Calculated properties

crystal & system & theory & remark & strain energy relative to the stress-free cell [meV per formula unit] & mean in-plane stress (positive if tensile) [GPa] \\
\hline
perovskite polymorph of GdScO$_{3}$ & (111) film, biaxial ε$_{∥}$ = 0%, SG Pnma & DFT-LDA & not checked against measurements; functionals give different space groups & 29.3 & 3.0 \\